Computed values

B–F bond cleavage in [B(OH)2F-F]⁻ by OH⁻ in aqueous solution, explicit solvation by 3 extra waters, 1 molar etchant, dissociative channel; ωB97M-V/SMD//B3LYP-D4 (remark: this method missed its lab check; continuum solvation is poor at so high a charge); gas-phase electronic component of the free-energy barrier at 25 °C 238.2 kJ/mol; ΔΔG‡_solv (continuum model, 25 °C) -234.0 kJ/mol; ΔZPVE term in ΔG‡ (25 °C) 15.1 kJ/mol; thermal contribution to the activation enthalpy (excluding zero-point energy) at 25 °C -6.1 kJ/mol; −TΔS contribution to ΔG‡ at 25 °C 63.8 kJ/mol
tungsten substituted for cobalt at the Σ11 (113)[1-10] symmetrical tilt grain boundary in fluorite-structured CoSi2, substitutional at a Co site 1.0 Å from the GB plane, one solute per 0.94 nm²; DFT-r2SCAN (remark: not checked against measurements; the solute relaxes over 1 Å off that site); bulk-to-segregation-site energy difference for the solute, substitutional in bulk CoSi2 as reference (negative = exothermic segregation) -1.55 eV
one N atom replacing one O atom in amorphous Ga-Zn oxide (Ga:Zn atomic ratio 1:5), charge -1, as a nitride ion, with N bonded to Zn at 1.83 Å, Zn at 1.96 Å, Zn at 1.98 Å, Zn at 1.99 Å; DFT-r2SCAN (remark: a learned potential made the glass); maximum harmonic wavenumber ν̃_max of the defect atoms, host held fixed 672 cm⁻¹; net atomic charge of that N from Bader analysis -1.48 e
elementary step SiH3Cl* → SiH2Cl* + H* at the Co/Si-terminated (100) surface of CoSi; RPBE//rev-vdW-DF2 (remark: not checked against measurements); ΔE_rxn (species adsorbed separately) -0.08 eV
amorphous Ga2O3, Ga atom (bonded to 4 O; to 5 O without the defect; 1.97 Å from the defect) at an O vacancy (charge +2; the missing O was bonded to 3 Ga; nearest metals Ga at 1.7 Å, Ga at 2.0 Å, Ga at 2.0 Å, Ga at 3.0 Å and Ga at 3.5 Å); DFT-r2SCAN (remark: such values missed their lab check; a learned potential made the glass; includes a lasting rearrangement of the glass); ⁷¹Ga NMR quadrupolar coupling parameter C_Q -8.0 MHz; electric field gradient asymmetry parameter 0.06
InGaZnO4 in a low-density amorphous state at 5.24 g/cm³, O atom (bonded to 1 In and 2 Ga at 1.82 to 2.15 Å), no defects, quench #6; r²SCAN with semicore states (remark: such values missed their lab check; a learned potential made the glass); ¹⁷O quadrupolar coupling constant C_Q 5.54 MHz
a-SiO2 (4.1 OH/nm²), reaction O-H* + AlMe2(OiPr) → O-AlMe2* + iPrOH (AlMe2(OiPr) = isopropoxodimethylaluminium) at a full inhibitor layer of acetic acid (bound by AcOH + OH* → C2H3O2* + H2O; 3.4 per nm²), less one molecule per cell,, 1.45 nm² supercell, gas pressure 10 Pa; transition-state theory on r²SCAN+rVV10 (remark: not checked against measurements; one patch of a glass that a learned potential made; the slab has a lower form; with estimated vibrations); Arrhenius activation energy referenced to the adsorbed state at 250 °C 0.45 eV; lg(A/s⁻¹) for the forward reaction of the adsorbed reactant, T = 250 °C 13.1; decadic logarithm of the rate coefficient in s⁻¹ for reaction out of the adsorbed state at 250 °C 8.8; log10 of the reverse rate constant in s⁻¹ at 250 °C 4.3; E_a for desorption of the gaseous product (Arrhenius, 250 °C) 0.93 eV; lg(A/s⁻¹), desorption of the gaseous product, T = 250 °C 17.0
zinc blende CSi, substitutional F impurity at the C site, 3C polytype, charge +2, spin 1/2, about C3v symmetry, nucleus: Si with 3 C at 1.81 to 1.82 Å, with the most spin, mean of 3 alike; PBEsol on HSE06 geometries (remark: probably depends on the cell's size; the isotropic part lacks core polarization); isotropic ²⁹Si hyperfine parameter A_iso -19.3 MHz; ²⁹Si dipolar hyperfine coupling T (A∥ = a_iso + 2T) -11.8 MHz
otherwise H-covered Si(110), band of the bend of SiH bonded to three Si (4 modes per cell) at the reacting site before the step Si2H5* → SiH* + SiH4(g) (at two bonded surface atoms (Si-Si2H5 and Si-H)), 1.3 nm² cell; rev-vdW-DF2; mean harmonic wavenumber weighted by IR intensity 605 cm⁻¹
Y2Rh3Sn5 [Cmc21], r2SCAN structure, axes a < c < b; r²SCAN + SOC + Boltzmann transport with a constant relaxation time (remark: the same calculation in r2SCAN missed its lab check on Hall coefficients for a constant mean free path; so anisotropic that a polycrystal's value can lie far from the mean); ordinary R_H (B ∥ a, B → 0, 295 K) 7.80 ×10⁻¹⁰ m³/C; normal Hall coefficient at 295 K (low field along b, negative for n-type conduction) 3.42 ×10⁻¹⁰ m³/C; weak-field ordinary Hall constant at 295 K for a c-axis field (positive if hole-like) 6.02 ×10⁻¹⁰ m³/C; 295 K ordinary Hall coeff. (low field, avg. over directions, − for electrons, + for holes) 5.75 ×10⁻¹⁰ m³/C
transformation of surface-bound Mo(NH2)I4 into surface-bound Mo(HI)(NH)I3 on the Mo/N-terminated (001) facet of β-phase Mo2N; optB88-vdW//rev-vdW-DF2 (remark: the same calculation in rev-vdW-DF2 missed its lab check; only an estimate, as no saddle converged); E_a from the adsorbed reactant 1.68 eV
C_Cl substitutional defect in freestanding single-layer β-ZrNCl; DFT-HSE06 (remark: a charge is only barely stable; such values missed their lab check); acceptor ionization energy (0/−) 2.85 eV; acceptor level (0/−) below E_c 0.04 eV; ε(0/-1) vs. vacuum -4.58 eV
N vacancy near the interface of SiO2 on Si3N4, within non-crystalline SiO2, 1.1 Å from interface no. 1; HISS (remark: one site in one model; shallow levels aren't counted; the defect moves or rebonds away from this site; probably a metastable form); stable defect charge at E_F − E_V = 0, with E_V that of a-Si3N4 1 e; equilibrium charge state at E_F = E_C in a-Si3N4 -1 e
gaseous La(vinyl)3; PBE0-D3(BJ); r_min(La–C), centre to ligand 2.436 Å; longest La-C bond length, centre to ligand 2.447 Å; intrinsic atomic orbital partial charge on the central lanthanum 1.07 e; net Bader charge on the La center 1.92 e
bare monoclinic ZrO2(-111) substrate, ordered monolayer of the phosphonic acid C11H25O3P (R-PO(OH)2 → RPO3H* + H*, R = undecyl, H* on a surface anion); r²SCAN+rVV10 on rev-vdW-DF2 geometries (remark: this kind of calculation missed its lab check; at one density or more, a proton has passed between the heads, so the equation gives their average form; at one density or more, protons moved, so the layer isn't quite the equation's product); optimal packing density in terms of energy per molecule, comparing 2.25 and 4.51 2.25 molecules/nm²
defect complex of an oxygen vacancy and an added nitrogen atom near the a-Al2O3/a-InGa3Zn2O8 heterointerface, within non-crystalline Al2O3, 1.2 Å from interface no. 1; DFT-HSE06 (remark: one site in one model); net spin moment of the cell at charge -1 0.00 Bohr magnetons; shortest interatomic distance from the N atom to a bonded neighbour, Al, charge state -1 1.819 Å; IAO charge of the N atom, charge state -1 -1.11 e